compound, system, functional, remark, transition-state energy (relative to the separated reactants) [eV], largest barrier from a minimum on the path itself [eV]
bare Ru(0001), "reaction C4H9S* + H2 → BuSH + H* at a full inhibitor layer of butanethiol (bound by BuSH → C4H9S* + ½ H2; 5.7 per nm²), 1.57 nm² cell", r2SCAN+rVV10, this method missed its lab check on layers' densities and losses; a higher saddle may lie on the way; a lower path may exist; the saddle may be that of another motion, 0.68, 1.36